Simulation summary

BaPd2Ge (space group R-3m), (11-20) surface, 13.1 Å film | MS1 | computed band gap 0.0 eV
CaCu₄In₈ (space group C2/m) | r2SCAN meta-GGA | lattice constant a 11.15 Å | lattice constant b 9.584 Å | lattice constant c 5.690 Å